(101) tetragonal Tl2MnCl2Br4 surface [I4/mmm, No. 139], 22.8 Å film by PBEsol => theoretical band gap 0.65 eV
rhombohedral Hf2Ta2C3 (hafnium tantalum carbide) [R3m, No. 160] by PBEsol => density of states within about 0.2 eV of the Fermi level 0.360 states/eV per atom
BaBi3 [Pm-3m] by r2SCAN => volume 34.1 Å³/atom
trigonal Ba3ScTa2O9 (barium scandium tantalum oxide) [P-3m1, No. 164], F replacing O (F_O) (next to 2 Ta), 1 in 18 by PBEsol => density of states within about 0.4 eV of the Fermi level 0.236 states/eV per atom
(010) monoclinic Rb2HOBr surface [P2_1/m, No. 11], 8.8 Å film by r2SCAN => ionization potential 4.96 eV
Ag6Al [R-3], (0001) surface, 9.3 Å film by HSE06 => work function 4.49 eV
orthorhombic intermetallic MoRu2Co [Pmm2, No. 25] by PBEsol => lattice constant a 3.734 Å, lattice constant b 3.738 Å, lattice constant c 7.429 Å, density 11.43 g/cm³, mean distance to the nearest neighbour 2.599 Å, mean distance from Ru to its 12 nearest neighbours 2.648 Å
CsLiSeO4 [F-43m], (110) surface, 11.5 Å film by r2SCAN+rVV10 => ionization potential 6.64 eV
orthorhombic ordered In0.875Al0.125P [Fmm2, No. 42], Te replacing P (Te_P) (site 4 of 4), 12.5% Te by HSE06 => theoretical widest gap near the Fermi level 1.236 eV, theoretical gap between filled and empty levels 0.000 eV
monoclinic ordered In0.125Ga0.5Al0.375As [Pm, No. 6], Be replacing Al (Be_Al) (site 1 of 3), 1 in 6 by PBEsol+D3(BJ) (remark: doubtful: it includes the strain energy of another functional's geometry) => substitution energy 0.90 eV
tetragonal ScMnRuSi2 (scandium manganese ruthenium silicide) [I-4m2, No. 119] by PBEsol => transverse speed of sound in a polycrystal 3.512 km/s, elastic Debye temperature 474.8 K
monoclinic BaAu3Ge (barium gold germanide) [C2/m, No. 12], Zn replacing Au (Zn_Au) (4-fold site), 1 in 18 by r2SCAN+rVV10 => substitution energy 0.30 eV
ZrNbSb [I4/mmm] by r2SCAN => lattice constant a 4.120 Å, lattice constant c 14.99 Å
trigonal Y2Pd6P3 (yttrium palladium phosphide) [P31m, No. 157], neutral P antisite on the Pd site (P_Pd) (10-fold site), 33-atom cell by r2SCAN => density of states within about 0.4 eV of the Fermi level 0.396 states/eV per atom
monoclinic ordered InTe0.5Se0.5 [Cm, No. 8] by HSE06+D3 => theoretical smallest direct gap 1.633 eV, hole mass (harmonic mean over directions) 0.251 m_e
MnNiP [P4/nmm] by PBEsol (remark: without LO-TO splitting) => highest zone-center phonon 434 cm-1
Au7Ag2 [P-31m], (0001) surface, 14.2 Å film by HSE06 (remark: doubtful) => work function 5.02 eV
(100) tetragonal Cs4TeHI surface [I4mm, No. 107], 5.6 Å film by r2SCAN => theoretical smallest direct gap 2.408 eV
(11-20) trigonal intermetallic IrRhCoCu surface [P3m1, No. 156], 5.3 Å film by PBEsol => magnetic moment 0.69 μB/atom
Zr3Au3Cu2 [P-62m], Nb substituting for Zr, 1 in 9 by r2SCAN+SOC (remark: doubtful: it includes the strain energy of another functional's geometry) => substitution energy 1.21 eV
orthorhombic Zr3NbN3 (zirconium niobium nitride) [Cmcm, No. 63] by PBEsol => lowest optical phonon at the zone centre (negative if imaginary) 107.5 cm⁻¹
LiScAs2O7 [C2], N substituting for O (site 1 of 4), 1 in 21 by HSE06 => theoretical gap between filled and empty levels 2.959 eV, net spin moment of the cell 1 μB, largest spin moment on one atom 0.672 μB
GaAl4P2As3 [R3m], (11-20) surface, 5.9 Å film by r2SCAN+SOC => electron affinity 4.96 eV
triclinic SrCa2CuF8 (strontium calcium copper fluoride) [P-1, No. 2], neutral H in an interstitial position (H_i), 36-atom cell, from the pure elements by PBEsol => formation energy -0.57 eV